Calculated properties

According to r2SCAN+rVV10, the reaction Si-N + CH3OH → Si-OCH3 + H-N of one molecule with one Si-N bond in hydrogenated amorphous silicon carbonitride (SiCN:H) with 39% H (modelled as Si36N22C28H54) (at one 1.76 Å bond picked as typical, with the attacked Si bonded to 4 N, and the leaving N to 1 H and 2 Si at angles of 112° and 113° to the bond) (remark: the glass is a bond-switching model; other bonds change too) has a change in zero-point energy on reaction (from the free molecule and the empty glass) of 0.19 eV.
According to ωB97M-V without VV10//ωB97X-D3(BJ), gaseous MoCl4(NMe2) (name: tetrachloro(dimethylamido)molybdenum) has a permanent dipole moment (PDM) of 5.02 D.
According to DD-r2SCAN, a Co substitutional on Zr in m-ZrO2 (N↑ − N↓ equivalent to 5 μB at q = 0 and 4 μB at q = -1) (remark: the host also self-traps holes; such values missed their lab check) has a vertical hole photoionization energy of the defect in charge state 0 of 2.71 eV.
At the HSE06 on r2SCAN+rVV10 geometries level, a free-standing (101) film of 8 cation layers cut from polar orthorhombic (Pca21) HfO2 (polar axis c, at -1.5% biaxial strain, bare, faces named by its polarization as cut) (remark: not checked against measurements; the film left that phase as it relaxed, and what it became depends on the search; the k-mesh can miss a band edge) shows an ionisation potential at the positive polar surface of 7.64 eV, an ionisation energy I of the surface with negative bound charge of 7.64 eV, an electron affinity of the positive polar surface of 2.17 eV, an E_vac − E_CBM at the negative polar face of 2.17 eV and a theoretical electronic band gap (counting any surface states) of 5.47 eV.
At the HISS level, self-trapped holes (a peroxide at charge +2) in amorphous In-Ga-Zn oxide (In:Ga:Zn = 1:1:4) (remark: a learned potential made the glass; not checked against measurements, and a related check on crystals missed) shows a σ[ε(+2/0)] across sites at the VBM of 0.29 eV and a std. dev. over VBM sites of the (+2/0) CTL above the VBM of 0.27 eV.
At the B2GP-PLYP-D3(BJ)//ωB97X-D3(BJ) level, the gas-phase ion-pair dissociation e⁻ + WH2Cl4 → WH2Cl3⁺ + Cl⁻ + e⁻ (remark: not checked against measurements) shows a minimum energy thermochemically required for the reaction at 0 K of 7.40 eV.
At the PBEsol level, Ti_3/α-cristobalite SiO2(101), F coverage 4.9 per nm² (lowest total energy among the structures sampled, no cluster-surface reaction) (remark: the same calculation in r2SCAN+rVV10 missed its lab check; rests on an intact structure that is metastable against reacting with the surface) shows a −E_form per atom of the adsorbed cluster, relative to isolated adatoms (positive = stable) of 2.79 eV, a dissociation energy for loss of one atom as an isolated adatom of 3.51 eV, an E_form per atom (vs. bulk metal) of 2.80 eV and an average energy per atom needed to remove all atoms of the cluster from the surface to vacuum as free atoms of 3.02 eV.
At the r2SCAN+rVV10//rev-vdW-DF2 level, solid Sn(C4H10Se)2Cl4 (C4H10Se has SMILES CC[Se]CC) (molecular crystal, space group P21/c, 2 formula units per primitive cell) (remark: the same calculation in rev-vdW-DF2 missed its lab check on differences between like compounds) shows a vibrationless sublimation energy Δ_subE at 0 K of 162.1 kJ/mol and an enthalpy of sublimation at 298 K of 157.9 kJ/mol.
According to RPBE//r2SCAN+rVV10, the reaction SiH3(g) + H* → SiH4(g) (abstraction by a radical) at a surface Si atom on H/Si(001)-(2×1) (lateral cell area of 2.36 nm²) (remark: r2SCAN+rVV10 missed its lab check on barriers; a barrierless path may exist) has a forward reaction barrier from the adsorbed state of -0.01 eV, a transition state energy with respect to the isolated reactants of 0.17 eV, a backward barrier from the adsorbed products of 0.51 eV and an effective energy barrier including the desorption step (largest climb from any state to any later state) of 0.17 eV.
According to B2GP-PLYP-D3(BJ)//ωB97X-D3(BJ), the electron-impact fragmentation of Fe(CO)4 gas into the anion Fe(CO)3⁻ and the cation CO⁺ (remark: not checked against measurements; a ground state's spin is unsure; spin-contaminated) has a minimum energy thermochemically required for the reaction at 0 K of 14.20 eV.
At the r2SCAN level, N on O's site in amorphous In-Ga oxide (In:Ga = 1:1) (at an O site originally bonded to Ga at 1.82 Å, Ga at 2.01 Å, In at 2.16 Å, In at 2.20 Å, Fermi level at the conduction band minimum, against ½N2 and ½O2) (remark: a learned potential made the glass; not checked against measurements, and a related check on crystals missed; one site in one model; includes a lasting rearrangement of the glass) shows a ΔEf (charge -1) of 4.24 eV.
According to HISS, interstitial H in amorphous Ga-Zn oxide (Ga:Zn = 1:1) (162-atom sample no. 8, Fermi level at the conduction band minimum, against ½H2) (remark: a learned potential made the glass; not checked against measurements) has a lowest defect formation energy over all sites, charge state +1 of -0.33 eV, a formation energy of the charge -1 defect at its most stable site, with only hydrides counted in the -1 state of 0.05 eV and a lowest formation energy over all sites for a hydroxyl next to two trapped electrons at charge -1 of 0.34 eV.
At the scalar-relativistic Hartree-Fock level, an isolated pair of neutral As and W atoms (lowest electronic state found, relative to the separate atoms) (remark: not checked against measurements) shows a potential energy of interaction with the atoms 0.35 Å apart of 8407.8 eV, a potential energy of interaction with the atoms 0.4 Å apart of 5712.7 eV, a potential energy of interaction with the atoms 0.45 Å apart of 4019.9 eV, a potential energy of interaction with the atoms 0.5 Å apart of 2893.6 eV, a potential energy of interaction with the atoms 0.6 Å apart of 1521.2 eV and a potential energy of interaction with the atoms 0.7 Å apart of 837.4 eV.
At the RPBE + a Boltzmann size-effect model level, Al8Mo3 (C2/m) (monocrystalline, zero surface specularity, mean over crystallographic orientations) (remark: not checked against measurements; its bulk resistivity comes from a calculation that missed its lab check; it has a gap in HSE06, so may be no metal) shows a resistivity of a 5 nm wide square wire at 295 K of 1370 μΩ·cm, a resistivity of a 10 nm wide square wire at 295 K of 850 μΩ·cm, a resistivity of a 20 nm wide square wire at 295 K of 571 μΩ·cm and a resistivity of a 50 nm wide square wire at 295 K of 386 μΩ·cm.
According to PBEsol, TiSi2 (Fddd) (structure type C54, axis convention c > a > b, tensile axis [110], other σij = 0) has a true tensile stress at 15% strain of 25.3 GPa, a true tensile stress at 17.5% strain of 26.2 GPa, a true tensile stress at 18.8% strain of 26.2 GPa, a true tensile stress at 19.4% strain of 26.3 GPa, a true tensile stress at 19.7% strain of 26.4 GPa and a true tensile stress at 20% strain of 26.1 GPa.
At the r2SCAN level, interfacial O in the Cu(111)/N-TaN(0001) coincidence interface (N-terminated TaN, WC structure type) (0.66 nm² of interface per solute atom, surface cell ratio 4:3, relative rotation 30°, residual TaN strain -0.6% / -0.6%) (remark: not checked against measurements; an idealized interface, with no sites tried inside the TaN) shows a segregation energy at the most stable site, relative to an interstitial site in bulk Cu (negative = favorable segregation) of -0.26 eV.
According to HSE06 on r2SCAN geometries, an In atom (bonded to 4 O; to 5 O without the defect; 2.68 Å from the defect) at an O vacancy (charge 0; the missing O was bonded to 4 In; nearest metals In at 1.7 Å, In at 1.9 Å, In at 2.4 Å, In at 2.7 Å and In at 3.6 Å) in a-InGaZnO (In:Ga:Zn = 2:1:1) (remark: such values missed their lab check, which had only other elements; a learned potential made the glass) has an indium-115 quadrupolar coupling C_Q of -256 MHz.
According to RPBE//r2SCAN+rVV10, the reaction Al(CH3)3(g) → Al(CH3)2* + CH3* (dissociative adsorption; Al(CH3)2 goes to the N atom and CH3 to the Ga atom) at two bonded surface atoms (bare Ga and bare N) on clean GaN(11-20) (1.14 nm² cell) (remark: not checked against measurements) has an adsorption energy of the reactant before it reacts (negative values mean binding) of -1.10 eV and an E(product, best site found) − E(separated reactants) of -1.02 eV.
At the PW6B95-D3(BJ)//ωB97X-D3(BJ) level, the reactant complex of the gas-phase abstraction Cu(iPr-amd) + Cl → Cu(CH3CH(CH2)NC(CH3)NCH(CH3)CH3) + HCl (doublet; iPr-amd: N,N'-diisopropylacetamidinate) (remark: not checked against measurements) shows a H_rel (298 K, separated reactants as zero) of -331.6 kJ/mol.
At the r2SCAN+rVV10 level, the α-PbO2-type polymorph of TiO2 with 1 Sc-for-Ti and 1 F-for-O substitutions in 8 f.u. (lowest-energy configuration found, zero stress, space group P1) (remark: not checked against measurements; the α-PbO2-type cell's phonons weren't tested) shows an average bond length dav of Ti of 1.936 angstrom, an effective coordination number of Ti of 5.4, an average bond length dav of Sc of 2.063 angstrom and an effective coordination number of Sc of 5.9.
At the ωB97M-V//ωB97X-D3(BJ) level, the gas-phase DI channel e⁻ + TeOF4 → 2e⁻ + TeF4⁺ + O (remark: not checked against measurements; unsure, as CCSD(T) disagrees) shows a minimum energy thermochemically required for the reaction at 0 K of 13.83 eV.
At the ωB97M-V/C-PCM//B3LYP-D4 level, the aqueous cleavage of the Si-As bond of Si(OH)3-AsH2 (a cluster model of arsenic-doped silicon) by F⁻ (3 further explicit waters, etchant at 1 mol/L, associative path) (remark: this method missed its lab check; the change with temperature is unreliable) shows a log10 of the pseudo-first-order Eyring rate constant per bond in s⁻¹ at 80 °C and 1 mol/L etchant of 6.0.
At the PBE0-D3(BJ)//ωB97X-D3(BJ) level, the gas-phase dissociative electron attachment e⁻ + Ta(NEtMe) → Ta + NEtMe⁻ (remark: not checked against measurements; an atom's spin-orbit lowering may be too small) shows a minimum energy thermochemically required for the reaction at 0 K of 3.04 eV.
According to PBEsol + Boltzmann transport with a constant relaxation time, rutile NbO2 (DFT-r2SCAN optimised crystal structure) (remark: the same calculation in r2SCAN missed its lab check on Hall coefficients for a constant mean free path; the lattice has imaginary phonons at 295 K in one or more functionals; so anisotropic that a polycrystal's value can lie far from the mean) has an ordinary Hall effect (OHE) coefficient in a weak a-axis magnetic field at 295 K (negative for electrons) of -1.49 ×10⁻¹⁰ m³/C, a RH (ordinary, B → 0, B ∥ c, T = 295 K, negative if electron-like) of -1.33 ×10⁻¹⁰ m³/C and an orientation-averaged normal Hall coefficient at 295 K (low field, negative for n-type conduction) of -1.44 ×10⁻¹⁰ m³/C.
At the CCSD(T)//ωB97X-D3(BJ) level, gas-phase negative ion formation via e⁻ + H2NCH2CH2NH2 → NH2CH2CH2NH + H⁻ (parent molecule: ethylenediamine) (remark: not checked against measurements) shows a minimum energy thermochemically required for the reaction at 0 K of 3.48 eV.
At the HSE06 level, Y3NiAl3Ge2 (P-62m) (DFT-r2SCAN optimised crystal structure) shows an average Fermi velocity of 5.21 ×10⁵ m/s.
At the RPBE on rescaled PBEsol geometries level, the step along [1-12] on the (110) surface of Cu (Fm-3m) (unreconstructed, one layer high) (remark: not checked against measurements; not resolved from the numerical error) shows a step-step interaction coefficient A (energy per unit length A/w², terrace width w) of 5 meV Å.
At the B3LYP-D4/C-PCM level, the first intermediate in the aqueous cleavage of the Si-H bond of Si(SiH3)(OH)2-H (a cluster model of silicon) by F⁻ (3 further explicit waters, etchant at 1 mol/L, associative path; at this point: adduct) shows a Si–H distance to the leaving group of 1.491 angstrom, a length of the new Si-F bond of 1.793 angstrom and a bond angle between the newly attached and departing groups of 88 deg.
At the RPBE//rev-vdW-DF2 level, the reaction of adsorbed Al(CH3)3 with adsorbed WCl6 to form adsorbed Al(CH3)3Cl and WCl5 on W(110) (remark: this method puts whole depositions too far uphill; a bond is so stretched that an adsorbate may be little more than its pieces) shows a reaction energy relative to isolated adsorbed species, without coadsorbate interactions of -3.30 eV.
According to HSE06, NaSi6 (Cmcm) (r2SCAN structure, axes a < b < c) has an a-axis ρ₀λ figure of merit in the constant-mean-free-path approximation of 13.3 ×10⁻¹⁶ Ω m², a product of bulk resistivity and electron mean free path for current along b, with constant mean free path of 61.3 ×10⁻¹⁶ Ω m², a product of bulk resistivity and electron mean free path for current along c, with constant mean free path of 28.0 ×10⁻¹⁶ Ω m² and a product of bulk resistivity and electron mean free path ρ0λ (constant λ, conductivity averaged over directions) of 23.6 ×10⁻¹⁶ Ω m².
According to r2SCAN-D4//PBE0-D3(BJ), the gas-phase reaction SnF2(OH)2 → SnF(OH)2 + F has a bond dissociation enthalpy (BDE) at 298 K of 451.8 kJ/mol.
At the LAK + Boltzmann transport with a constant relaxation time level, Ag3Sb (Pmmn) (r2SCAN structure, axes a < c < b) (remark: the same calculation in r2SCAN missed its lab check on Hall coefficients for a constant mean free path; a component's sign depends on the scattering that is assumed) shows an ordinary Hall effect (OHE) coefficient in a weak a-axis magnetic field at 295 K (negative for electrons) of -42.2 ×10⁻¹⁰ m³/C, an ordinary RH (B ∥ b, B → 0, 295 K) of 11.5 ×10⁻¹⁰ m³/C, a RH (ordinary, B → 0, B ∥ c, T = 295 K, negative if electron-like) of -3.51 ×10⁻¹⁰ m³/C and an orientation-averaged normal Hall coefficient at 295 K (low field, negative for n-type conduction) of -11.4 ×10⁻¹⁰ m³/C.